DFT results

beta-Ga2O3 in C2/m, no. 12, substitutional La on the Ga site, 4i Wyckoff site, 6 O neighbours, mean distance 2.00 Å, chemical potentials set to the elemental phases by rev-vdW-DF2 with HSE06 band edges (remark: not converged with the cell's size; not checked against measurements) → formation energy with the Fermi level at midgap -1.78 eV, favored charge state for the Fermi level at the gap center 0.00 e
ferroelectric orthorhombic HfO2, interstitial Ni atom, chemical potentials referenced to the elemental phases by r2SCAN with HSE06 band edges (remark: a lower state may be missing; not checked against measurements) → formation energy with the Fermi level at midgap 3.21 eV, favored charge state for the Fermi level at the gap center 1 e
ordered Ga0.125Al0.875N in Cm, no. 8, substitutional P on the Al site, at the 4b lattice site of an ordered alloy, with 4 nitrogen neighbours averaging 1.89 Å from the site, atoms exchanged with the pure elemental phases by r2SCAN with HSE06 band edges (remark: not checked against measurements) → formation energy with the Fermi level at midgap 3.23 eV, favored charge state for the Fermi level at the gap center 2 e
MgAl2O4 spinel in Fd-3m, Na on Al's site, with the pure elements as reservoirs by r2SCAN with HSE06 band edges (remark: not converged with the cell's size; not checked against measurements) → formation energy with the Fermi level at midgap 5.72 eV, favored charge state for the Fermi level at the gap center -2 e
B-Ta2O5, substitutional Pt on the Ta site, chemical potentials referenced to the elemental phases by rev-vdW-DF2 with HSE06 band edges (remark: not checked against measurements) → formation energy with the Fermi level at midgap 9.02 eV, favored charge state for the Fermi level at the gap center -1 e
Al7BN8 in Cm, no. 8, interstitial Na atom, ordered alloy, elemental reference states for all atomic chemical potentials by HSE (remark: a lower state may be missing; not checked against measurements) → formation energy with the Fermi level at midgap 2.96 eV, favored charge state for the Fermi level at the gap center 1 e, E_form at the VBM (q = +1) 0.43 eV, E_form at the VBM (q = 0) 4.63 eV
3R-MoS2 in R3m, interstitial N, with the pure elements as reservoirs by r2SCAN+rVV10 with HSE06 band edges (remark: a lower state may be missing; not checked against measurements) → formation energy with the Fermi level at midgap 2.62 eV, favored charge state for the Fermi level at the gap center -1 e
rhombohedral YOF in R-3m, no. 166, substitutional W on the Y site, chemical potentials referenced to the elemental phases by r2SCAN with HSE06 band edges (remark: not checked against measurements) → formation energy with the Fermi level at midgap 6.97 eV, favored charge state for the Fermi level at the gap center 2 e
magnesium oxide MgO, interstitial N atom, chemical potentials referenced to the elemental phases by HSE (remark: a lower state may be missing; not checked against measurements) → formation energy with the Fermi level at midgap 6.47 eV, favored charge state for the Fermi level at the gap center 0.00 e, E_form at the VBM (q = +3) 2.87 eV, E_form at the VBM (q = +1) 4.08 eV, E_form at the VBM (q = 0) 6.47 eV, E_form at the VBM (q = -1) 10.32 eV
hawleyite (CdS), substitutional Sn on the S site, chemical potentials referenced to the elemental phases by r2SCAN with HSE06 band edges (remark: not checked against measurements) → formation energy with the Fermi level at midgap 3.71 eV, favored charge state for the Fermi level at the gap center 1 e
ordered Hf0.5Zr0.5O2 in Cmmm, no. 65, interstitial Cr atom, chemical potentials referenced to the elemental phases by HSE (remark: a lower state may be missing; a hybrid suits this metal reservoir poorly; not checked against measurements) → formation energy with the Fermi level at midgap -0.92 eV, favored charge state for the Fermi level at the gap center 3 e, E_form at the VBM (q = +4) -9.54 eV, E_form at the VBM (q = +3) -8.90 eV, E_form at the VBM (q = +2) -5.30 eV, E_form at the VBM (q = +1) -0.92 eV
alpha-AlF3, interstitial Li atom, chemical potentials referenced to the elemental phases by r2SCAN with HSE06 band edges (remark: a lower state may be missing; not checked against measurements) → formation energy with the Fermi level at midgap -2.44 eV, favored charge state for the Fermi level at the gap center 1 e
aluminum nitride AlN, substitutional Ru on the Al site, chemical potentials referenced to the elemental phases by r2SCAN with HSE06 band edges (remark: not checked against measurements) → formation energy with the Fermi level at midgap 6.69 eV, favored charge state for the Fermi level at the gap center 1 e
α-MoTe2, substitutional Re on the Mo site, chemical potentials referenced to the elemental phases by HSE (remark: a hybrid suits this metal reservoir poorly; not checked against measurements) → formation energy with the Fermi level at midgap 1.19 eV, favored charge state for the Fermi level at the gap center 1 e, E_form at the VBM (q = +1) 0.59 eV, E_form at the VBM (q = 0) 1.33 eV, E_form at the VBM (q = -1) 2.38 eV
aluminum arsenide AlAs, substitutional Sr on the Al site, chemical potentials referenced to the elemental phases by r2SCAN with HSE06 band edges (remark: not converged with the cell's size; not checked against measurements) → formation energy with the Fermi level at midgap 1.31 eV, favored charge state for the Fermi level at the gap center -1 e
quartz-type GeO2, interstitial F atom, chemical potentials referenced to the elemental phases by r2SCAN with HSE06 band edges (remark: a lower state may be missing; not checked against measurements) → formation energy with the Fermi level at midgap -0.13 eV, favored charge state for the Fermi level at the gap center -1 e
FeSi-type RuSi, interstitial F atom, chemical potentials referenced to the elemental phases by r2SCAN with HSE06 band edges (remark: an unsure finite-size correction; a lower state may be missing; not checked against measurements) → formation energy with the Fermi level at midgap 1.54 eV, favored charge state for the Fermi level at the gap center 1 e
zinc-blende ZnSe in F-43m, Hf on Zn's site, with the pure elements as reservoirs by rev-vdW-DF2 with HSE06 band edges (remark: not checked against measurements) → formation energy with the Fermi level at midgap 0.23 eV, favored charge state for the Fermi level at the gap center 2 e
ZnTe in F-43m, interstitial Al, with the pure elements as reservoirs by rev-vdW-DF2 with HSE06 band edges (remark: a lower state may be missing; the guest may have taken a host atom's site; not checked against measurements) → formation energy with the Fermi level at midgap 2.13 eV, favored charge state for the Fermi level at the gap center 1 e
tetragonal PbTiO3 in P4mm, no. 99, substitutional Zr on the Pb site, chemical potentials referenced to the elemental phases by rev-vdW-DF2 with HSE06 band edges (remark: not checked against measurements) → formation energy with the Fermi level at midgap -4.96 eV, favored charge state for the Fermi level at the gap center 2 e
corundum (Al2O3), substitutional Gd on the Al site, chemical potentials referenced to the elemental phases by r2SCAN with HSE06 band edges (remark: the guest's 4f shell is frozen; not checked against measurements) → formation energy with the Fermi level at midgap 1.83 eV, favored charge state for the Fermi level at the gap center 0.00 e
indium phosphide InP, substitutional Ir on the In site, chemical potentials referenced to the elemental phases by HSE (remark: a hybrid suits this metal reservoir poorly; not checked against measurements) → formation energy with the Fermi level at midgap 1.93 eV, favored charge state for the Fermi level at the gap center 1 e, E_form at the VBM (q = +2) 0.96 eV, E_form at the VBM (q = +1) 1.22 eV, E_form at the VBM (q = 0) 1.94 eV, E_form at the VBM (q = -1) 3.02 eV
zinc-blende SiC, substitutional Sc on the Si site, chemical potentials referenced to the elemental phases by rev-vdW-DF2 with HSE06 band edges (remark: not checked against measurements) → formation energy with the Fermi level at midgap 2.67 eV, favored charge state for the Fermi level at the gap center -1 e
hexagonal BN, substitutional P on the N site, chemical potentials referenced to the elemental phases by HSE (remark: not checked against measurements) → formation energy with the Fermi level at midgap 5.38 eV, favored charge state for the Fermi level at the gap center 0.00 e, E_form at the VBM (q = +1) 4.89 eV, E_form at the VBM (q = 0) 5.38 eV, E_form at the VBM (q = -1) 10.29 eV, E_form at the VBM (q = -2) 15.80 eV